Calculated properties

harmonic transition-state theory on r2SCAN+rVV10//rev-vdW-DF2 run on Ir(cyclo[CH2CH2CHCHCH2CHCHCH])(MeCp)* ⟶ Ir(MeCp)* + cyclo[CH2CH2CHCHCH2CHCHCH]* over iridium(100) (remark: the same calculation in rev-vdW-DF2 missed its lab check on barriers; an adsorbate's ring lies on the surface, and has nearly left its metal; close to its periodic image, so may depend on the cell's size; DFT didn't follow the whole path) finished: log10 k_f(200 °C) in s⁻¹ = 0.2, log10 k_f(300 °C) in s⁻¹ = 2.4, log10 k_f(400 °C) in s⁻¹ = 3.9